First-principles data

With PBEsol, we obtain for a CuInP2S6-type monolayer of CuBiP2S6 at the transition state of uniform reversal with its dipole opposite to the polar form's (dipole aligned upward, vertical external field D/ε0, field positive when up, atoms frozen) (remark: not checked against measurements) an energy relative to its polar form at -2 V/nm of 149.77 meV per 10-atom cell, an energy relative to its polar form at -1 V/nm of 156.11 meV per 10-atom cell, an energy relative to its polar form at -0.4 V/nm of 159.99 meV per 10-atom cell, an energy relative to its polar form at 0 V/nm of 162.61 meV per 10-atom cell, an energy relative to its polar form at 0.4 V/nm of 165.25 meV per 10-atom cell and an energy relative to its polar form at 1 V/nm of 169.27 meV per 10-atom cell.